With PBEsol + Landauer transport, we obtain for Ru at the Σ13 (510)[001] symmetric tilt grain boundary in bcc Mo (substituting for Mo, 1.32 solute atoms per nm²) (remark: the same calculation in r2SCAN missed its lab check on pure metals' clean boundaries; may not be converged) a solute contribution to the specific grain boundary resistance of 0.003 fΩ m², a resistance–area product (RA) of 0.564 fΩ m², a ⟨R⟩, average electron reflection probability of 41.8 % and a Landauer conductance per unit area of 0.7408 ×10¹⁵ S/m².
With LAK + Landauer transport, we obtain for Si at the Σ9 symmetric tilt GB in fcc Cu with boundary plane (221) and tilt axis [1$\bar{1}$0] (solute in place of Cu, solute density per area 1.3 nm⁻²) (remark: the same calculation in r2SCAN missed its lab check on pure metals' clean boundaries; may not be converged) a solute contribution to the specific grain boundary resistance of 0.021 fΩ m², a resistance–area product (RA) of 0.276 fΩ m², a ⟨R⟩, average electron reflection probability of 23.9 % and a Landauer conductance per unit area of 0.8662 ×10¹⁵ S/m².
With LAK + Landauer transport, we obtain for P at the Σ7 (21-30)[0001] symmetric tilt grain boundary in hcp Ru (substituting for Ru, 3.28 solute atoms per nm²) (remark: the same calculation in r2SCAN missed its lab check on pure metals' clean boundaries; the solute changed the boundary's structure; may not be converged) a solute contribution to the specific grain boundary resistance of 0.265 fΩ m², a resistance–area product (RA) of 0.843 fΩ m², a ⟨R⟩, average electron reflection probability of 55.3 % and a Landauer conductance per unit area of 0.6555 ×10¹⁵ S/m².
Calculations on Zn substituting for Al at the Σ3 (112)[1-10] symmetric tilt grain boundary in CsCl-type NiAl (2.49 solute atoms per nm²) with r²SCAN + Landauer transport (remark: this method missed its lab check on pure metals' clean boundaries; may not be converged) yield a solute contribution to the specific grain boundary resistance of 0.014 fΩ m², a resistance–area product (RA) of 0.305 fΩ m², a ⟨R⟩, average electron reflection probability of 24.2 % and a Landauer conductance per unit area of 0.7936 ×10¹⁵ S/m².